Computed values

r²SCAN gives AgZnF6 in P-31c a mean Bader basin volume (Ag) of 11.1 Å³, a mean Bader basin volume (Zn) of 8.1 Å³ and a mean Bader basin volume (F) of 13.4 Å³.
r²SCAN gives La3Zr2TaN6 in C2/m a mean Bader basin volume (La) of 19.1 Å³, a mean Bader basin volume (Zr) of 11.4 Å³, a mean Bader basin volume (Ta) of 10.8 Å³ and a mean Bader basin volume (N) of 13.2 Å³.
r²SCAN gives K4Mg3F10 in I4/mmm a mean Bader basin volume (K) of 17.8 Å³, a mean Bader basin volume (Mg) of 4.4 Å³ and a mean Bader basin volume (F) of 14.4 Å³.
r²SCAN predicts that NiRhCuSb in F-43m has a mean Bader basin volume (Ni) of 11.8 Å³, a mean Bader basin volume (Rh) of 16.1 Å³, a mean Bader basin volume (Cu) of 11.2 Å³ and a mean Bader basin volume (Sb) of 16.8 Å³.
r²SCAN predicts that V3Fe3C in Fd-3m has a mean Bader basin volume (V) of 9.9 Å³, a mean Bader basin volume (Fe) of 13.0 Å³ and a mean Bader basin volume (C) of 11.2 Å³.
r²SCAN gives Y5Ag4Zn in P4/mmm a mean Bader basin volume (Y) of 17.3 Å³, a mean Bader basin volume (Ag) of 30.4 Å³ and a mean Bader basin volume (Zn) of 27.8 Å³.
r²SCAN predicts that Ti2Zn5Ge in Pbam has a mean Bader basin volume (Ti) of 10.8 Å³, a mean Bader basin volume (Zn) of 15.1 Å³ and a mean Bader basin volume (Ge) of 19.4 Å³.
r²SCAN gives Y2Mn2B2C in C2/m a mean Bader basin volume (Y) of 14.5 Å³, a mean Bader basin volume (Mn) of 11.5 Å³, a mean Bader basin volume (B) of 15.7 Å³ and a mean Bader basin volume (C) of 13.5 Å³.
r²SCAN gives ZrPt7Ge2 in I4/mmm a mean Bader basin volume (Zr) of 11.4 Å³, a mean Bader basin volume (Pt) of 18.7 Å³ and a mean Bader basin volume (Ge) of 11.1 Å³.
r²SCAN predicts that BaSr2Ag9 in R-3m has a mean Bader basin volume (Ba) of 27.1 Å³, a mean Bader basin volume (Sr) of 20.4 Å³ and a mean Bader basin volume (Ag) of 23.5 Å³.
r²SCAN predicts that Mg4Pt2GaSi in P-6m2 has a mean Bader basin volume (Mg) of 6.3 Å³, a mean Bader basin volume (Pt) of 36.9 Å³, a mean Bader basin volume (Ga) of 18.6 Å³ and a mean Bader basin volume (Si) of 20.5 Å³.
r²SCAN predicts that Nb7Fe6B8 in P6/m has a mean Bader basin volume (Nb) of 12.2 Å³, a mean Bader basin volume (Fe) of 11.7 Å³ and a mean Bader basin volume (B) of 9.2 Å³.
r²SCAN gives AgGaO2 in R3m a mean Bader basin volume (Ag) of 16.8 Å³, a mean Bader basin volume (Ga) of 6.9 Å³ and a mean Bader basin volume (O) of 11.3 Å³.
r²SCAN predicts that TiRhAs in P-62m has a mean Bader basin volume (Ti) of 10.3 Å³, a mean Bader basin volume (Rh) of 17.3 Å³ and a mean Bader basin volume (As) of 17.5 Å³.
r²SCAN predicts that BaNi3Ga2 in C2/m has a mean Bader basin volume (Ba) of 28.6 Å³, a mean Bader basin volume (Ni) of 15.0 Å³ and a mean Bader basin volume (Ga) of 18.6 Å³.
r2SCAN+rVV10 predicts that C4HClN2S2 in P21/c has a mean Bader basin volume (C) of 9.2 Å³, a mean Bader basin volume (H) of 5.0 Å³, a mean Bader basin volume (N) of 18.2 Å³, a mean Bader basin volume (S) of 24.0 Å³ and a mean Bader basin volume (Cl) of 29.5 Å³.